tetragonal ZrGeO₄(100) in I-4m2, tetragonal (5.8 Å film) was studied in HSE06@PBE, where its calculated smallest direct gap equals 4.290 eV. trigonal ordered Si₀.₅Ge₀.₅C in P31m, trigonal was studied in revPBE (remark: doubtful: it includes the strain energy of another functional's geometry), where its energy of mixing from GeC and SiC in the P-6m2 structure equals -3.455 meV/atom. monoclinic Ga₂Se₃(010) (18.0 Å film) was studied in PBE, where its ionization potential equals 5.4 eV. Within PET-OMat-S+D3(BJ) (machine-learned potential), the neutral V_Hf defect (next to 2 S and 4 Se) in monoclinic HfSSe in P2/m, monoclinic (24-atom cell, from the pure elements) is found to have a formation energy of 7.8 eV. Sn4Se7S in P1 was studied in r2SCAN, where its mean electron effective mass equals 0.28 electron masses. Within r2SCAN+D3(BJ)-ATM, Ti3F6Br5Cl in C2 (remark: doubtful: the cell and its end members may not have kept one structure) is found to have an energy of mixing from TiF2Cl2 and TiF2Br2 in the Cmmm structure of 0.228 meV/atom. Within PBEsol, the neutral Te_Sb defect (site 2 of 2) in a sheet of GeSb₂Te₄ (28-atom cell, from the pure elements) (remark: doubtful: it includes the strain energy of another functional's geometry) is found to have a formation energy of 0.8 eV. Within LDA, trigonal Al₂Cu in P-3m1, trigonal (remark: doubtful) is found to have a density of states within about 0.4 eV of the Fermi level of 0.255 states/eV per atom.